Simulation summary

Q: What does rev-vdW-DF2 give for C6H6 on Mo(111) (supercell area of 1.55 nm²)?
A: The φ (coverage 0.6 nm⁻²) is 3.92 eV, the mean net charge per adsorbate from Bader analysis, coverage 0.6 per nm² is -1.10 e, the φ (coverage 1.3 nm⁻²) is 3.67 eV, the mean net charge per adsorbate from Bader analysis, coverage 1.3 per nm² is -1.18 e, the φ (coverage 1.9 nm⁻²) is 3.47 eV and the mean net charge per adsorbate from Bader analysis, coverage 1.9 per nm² is -1.24 e.

Task: estimate the optB86b-vdW on r2SCAN geometries result for Ti_{i} in TaSi2 (tantalum disilicide) (space group P6222, no. 180) (remark: not checked against measurements).
Answer: solution energy of Ti relative to bulk Ti 4.37 eV

Task: estimate the HSE06 (partly with r2SCAN force constants) + T-matrix and Boltzmann transport result for Nb_{In} in zinc-blende indium phosphide (space group F-43m, no. 216) (neutral defect with 2 unpaired electrons, concentration 1 × 10²⁰ cm⁻³) (remark: the same calculation in r2SCAN missed its lab check; leaves out scattering by the defect's spin or reorientation; from a small supercell, whose images affect the defect strongly).
Answer: mean phonon-defect scattering rate at 0.5 THz (force-constant perturbation only) 0.015 ns⁻¹, mean phonon-defect scattering rate at 1 THz (force-constant perturbation only) 0.33 ns⁻¹, mean phonon-defect scattering rate at 1.5 THz (force-constant perturbation only) 2.5 ns⁻¹, mean phonon-defect scattering rate at 2 THz (force-constant perturbation only) 14 ns⁻¹ and mean phonon-defect scattering rate at 3 THz (force-constant perturbation only) 9.9 ns⁻¹

Q: What does r2SCAN+rVV10 give for HfO2:B (12.5 cat%) in the monoclinic P21/c phase with compensating V_O on 3.12% of sites (σ = 0, single SQS configuration, Hf28B4O62)?
A: The mean qB(B) is 2.43 e, the mean qB(Hf) is 2.72 e and the mean qB(O) is -1.39 e.

Q: What does LAK + Boltzmann transport with a constant relaxation time give for La4B2CI5 (space group C2/m, no. 12) (r2SCAN-relaxed structure, b < c < a) (remark: the same calculation in r2SCAN missed its lab check on Hall coefficients for a constant mean free path; without dispersion, so weakly bound layers or chains may lie too far apart; a component's sign depends on the scattering that is assumed; so anisotropic that a polycrystal's value can lie far from the mean; numerically unsure, as it hardly conducts in one direction)?
A: The orientationally averaged weak-field ordinary Hall coefficient at 295 K is -374 ×10⁻¹⁰ m³/C.

Task: estimate the harmonic transition-state theory on RPBE//rev-vdW-DF2 result for the surface reaction SiCl2* → SiCl* + Cl* on the Ni-terminated δ-Ni2Si(100) surface (axes b < a < c).
Answer: log₁₀ of the forward rate constant kf (s⁻¹) at 200 °C 11.7, log₁₀ of the forward rate constant kf (s⁻¹) at 300 °C 11.9, log₁₀ of the forward rate constant kf (s⁻¹) at 400 °C 12.0, 300 °C reverse rate constant per site at unit coverages, log10(k/s⁻¹) 8.6 and log10 of the reaction probability per gas-surface collision at 300 °C 0.0

Q: What does r2SCAN meta-GGA give for an H atom (neighbours Ga at 1.66 Å (which has 3 O), Zn at 1.86 Å (3 O); nearest O at 2.74 and 2.77 Å) at an O vacancy holding one H (charge +1; as H on metal; the missing O was bonded to 1 In, 1 Ga and 1 Zn; nearest metals Ga at 2.0 Å, Zn at 2.0 Å, In at 2.5 Å, Zn at 3.2 Å and In at 3.4 Å) in amorphous InGaZnO4 (remark: such values missed their lab check, which had only other elements; a learned potential made the glass)?
A: The ²H NMR quadrupolar coupling parameter C_Q is 0.050 MHz and the asymmetry parameter η of the electric field gradient tensor is 0.52.

Q: What does r2SCAN meta-GGA give for an O atom (bonded to 2 In and 1 Ga; 2.42 Å from the defect) at interstitial H (charge -1; as H on metal; nearest metals In at 1.8 Å, Zn at 1.9 Å, Ga at 2.7 Å, In at 2.9 Å and In at 3.3 Å) in amorphous In-Ga-Zn oxide (In:Ga:Zn = 3:1:1) (remark: not checked against measurements; a learned potential made the glass; usually not the lowest form at this charge; without the cell's charged background, about 0.2 eV higher per unit of positive charge; with the core hole its sign may differ)?
A: The initial-state chemical shift of the O 1s binding energy from its mean in the defect-free film is -0.01 eV and the O 1s binding energy shift without final-state effects, relative to the same atom in the absence of the defect is 0.02 eV.

Q: What does HSE06 (relaxed in HSE06) give for an O vacancy in amorphous Ga-Zn oxide (Ga:Zn = 1:1) (162-atom sample no. 5) (remark: a learned potential made the glass; not checked against measurements; a lower path may be missing)?
A: The percolation threshold energy for long-range hopping above the most stable site, charge state +2 is 1.70 eV.

Q: What does RPBE give for diffusion of the N vacancy along the (10-11) twin boundary in WC-type TaN (remark: not checked against measurements)?
A: The point-defect segregation energy from bulk TaN (negative if exothermic) is -1.23 eV.

Task: estimate the PBEsol on r2SCAN+rVV10 geometries result for Be substituting for Al at the 180° domain wall on (10-10) in wurtzite AlN (zigzag inversion domain boundary (IDB*), charge state q = -1, one defect per 185 Å² of wall, planar wall motion) (remark: not checked against measurements).
Answer: activation energy for motion of an equal area of pristine domain wall 5.594 eV

Q: What does LDA on r2SCAN+rVV10 geometries give for an unsupported (111) nanosheet comprising 5 cationic layers of orthorhombic Pca21-Hf0.5Zr0.5O2 (P ∥ c, alt. Hf/Zr planes, O swapped for 2 F on both sides, 4× per side per 45 Å²) (remark: not checked against measurements; includes the effect of the field from its faces' net charge)?
A: The area-normalized excess energy ΔE/2A (average of both faces, relative to the crystal and free HF and H2O at 0 K) is -0.944 J/m², the ΔE vs. bulk m-phase (P21/c) and free HF and H2O at 0 K is -224.1 meV per cation and the energy of the exchange reaction between the bare film and HF, evolving H2O, per O replaced by 2 F (negative if exothermic) is -1.795 eV.

Task: estimate the r2SCAN-D4//ωB97X-D3(BJ) result for the gas-phase dissociative ionization e⁻ + i-C3F7 → CF3CCF3⁺ (rearranged) + F + 2 e⁻ (parent molecule: heptafluoroisopropyl radical) (remark: not checked against measurements).
Answer: thermochemical reaction threshold ΔE(0 K) 13.12 eV

Task: estimate the r2SCAN+rVV10//rev-vdW-DF2 result for SiH2I2(ads) → SiH2I(ads) + I(ads) on Si-terminated IrSi(011) (axes b < a < c) (remark: the same calculation in rev-vdW-DF2 missed its lab check; it probably has a faster way to split; the saddle is mainly another motion than the bond's breaking; further bonds break past the saddle).
Answer: barrier height from the adsorbed reactant to the transition state 0.26 eV and TS energy vs. gas-phase reactant -0.59 eV

Q: What does ωB97M-V/C-PCM//B3LYP-D4 give for the aqueous-phase reaction between H2O2 and SiH(OH)3 forming H2O and Si(OH)4 (purely implicit solvation in pure water, undissociated molecules at 1 M) (remark: checked against only a few measurements)?
A: The ΔG_rxn at 25 °C is -443.3 kJ/mol.

Q: What does ωB97X-D3(BJ) give for gaseous GeCl3(NiPr2)⁻ (doublet, anion of: trichloro(diisopropylamino)germane)?
A: The highest Hirshfeld atomic spin density on any Cl atom is 0.22 and the Hirshfeld spin population on the diisopropylamido ligand is 0.09.

Q: What does r2SCAN+rVV10 give for H2S adsorbed on hydroxylated MgO(111), with 13.1 bridging OH per nm² (molecularly adsorbed at 1.09 per nm²) (remark: not checked against measurements)?
A: The Ead (negative values indicate attraction to the surface) is -0.34 eV.

Task: estimate the r2SCAN+rVV10 result for non-polar orthorhombic (Pbcn) HfO2 (clamped to the polar phase's (011) plane at +2% biaxial strain, in its own lowest orientation).
Answer: effective CN of Hf 5.9, average bond length of Hf 2.077 Å, effective CN of O 2.9 and average bond length of O 2.078 Å

Q: What does r2SCAN meta-GGA give for diffusion of the interstitial C along the coincidence interface of tetragonal WSi2(110) with Ti-terminated TiN(111) (4:9 surface unit cells, twist angle 0.2°, in-plane strain in TiN of 1.2% and 0.4%) (remark: this method missed its lab check; an idealized interface)?
A: The point-defect segregation energy from bulk WSi2 (negative if exothermic) is -3.89 eV.

Task: estimate the HSE06 hybrid DFT result for interstitial Rh in alpha-Al2O3 (space group R-3c) (net spin 0 μB at charge +3 and 1 μB at charge +2, in a metastable form at charge +2) (remark: such barriers missed their lab check, and real ones can be far lower).
Answer: activation barrier for capture of an electron at charge +3, Marcus model 1.26 eV, classical thermal barrier for hole capture from the 1D configuration-coordinate model, starting charge state +2 0.86 eV and activation barrier for capture of a hole at charge +2, Marcus model 0.68 eV

Q: What does ωB97M-V without VV10//ωB97X-D3(BJ) give for gaseous IrO2(OH) (name: hydroxodioxoiridium) (remark: not checked against measurements)?
A: The mean electronic polarisability at zero frequency is 6.91 Å³.

Task: estimate the r2SCAN+rVV10 result for Zn-substituted polar orthorhombic ZrO2 with Zn on 6.25% of cation sites and 3.12% of the O sites vacant to compensate it (σ = 0, single SQS configuration, Zr30Zn2O62).
Answer: density 5.916 g/cm³ and effective polar vibrational mode frequency 287 cm-1

Q: What does rev-vdW-DF2 give for AlHF2* → AlHF* + F* on Al/Co-terminated CoAl(110) (remark: this method missed its lab check)?
A: The barrier height from the adsorbed reactant to the transition state is 0.71 eV and the TS energy vs. gas-phase reactant is -1.95 eV.

Task: estimate the DD-RSH-CAM result for P_{O} in HfSiO4 (hafnium silicate) (space group I41/amd, no. 141) (remark: this method missed its lab check on levels).
Answer: free-to-bound emission linewidth at 300 K (hole capture in charge state -1) 0.67 eV